Formula & Space group & Case & Method & Remark & E$_{vac}$ − E$_{F}$ [eV] \\
\hline
SrLa$_{4}$Pt$_{4}$ & - & (100) slab, about 10 Å thick (on the ordered crystal's own axes) & r2SCAN & - & 3.0 \\
Ca2RhAl3 & P63/mmc & (10-10) surface, 14.4 Å film & PBEsol & - & 3.0 \\
YAuSi & - & (001) slab, about 12 Å thick (on the ordered crystal's own axes), with Gd for the outermost Y & PBEsol & - & 3.0 \\
Li$_{3}$NdBi$_{2}$ & P$\bar{3}$m1 & (10$\bar{1}$0) facet, 4.0 Å film & PBEsol & - & 3.3 \\
RuCoNi$_{2}$ & P$\bar{6}$m2 & (11$\bar{2}$0) facet, 6.4 Å film & HISS & doubtful: the run may have ended in a false, metastable or unconverged electronic or spin state & 4.2 \\
Pd$_{2}$CuIn & P3m1 & (11$\bar{2}$0) facet, 5.8 Å film & HISS & doubtful & 4.4 \\
WMoCr & - & (100) slab, about 9 Å thick (on the ordered crystal's own axes) & r2SCAN & - & 4.1 \\
PtPdZn$_{4}$ & - & (100) slab, about 8 Å thick (on the ordered crystal's own axes), with Cd for the outermost Zn & v2-sregTM & - & 3.7 \\
CrRuIrGa & F$\bar{4}$3m & (110) facet, 6.3 Å film & r2SCAN & not the ground state; doubtful & 4.6 \\
MgScHfFe & P4mm & (110) facet, 10.8 Å film & WC & - & 3.2 \\
Sc2Pd2Ge3 & Cmcm & (010) surface, 8.8 Å film & r2SCAN & - & 4.5 \\
Cr$_{3}$N & P6$_{3}$22 & (11$\bar{2}$0) facet, 11.5 Å film & mBEEF & - & 3.6 \\
Rh$_{4}$CoNi$_{5}$ & C2/m & (100) facet, 12.8 Å film & HSEsol & doubtful: the run may have ended in a false, metastable or unconverged electronic or spin state & 4.4 \\
MnSeTe & P3m1 & sheet, 1 layer & rVV10 & doubtful & 4.6 \\
TiPtSe$_{4}$ & - & $\mathrm{In_{Ti}}$ center in a sheet, 1 in 6 & vdW-DF-cx & - & 5.5 \\
MoPt2Ag & P4/mmm & (110) surface, 3.9 Å film & HISS+SOC & - & 4.9 \\